{"compound": "Ga2HgSe2", "system": "(010) film, thickness ≈ 9 Å, indexed as {11-20} in the underlying hexagonal cell, S substituted for the outermost Se", "method": "sX-LDA", "ionization energy [eV]": 5.2}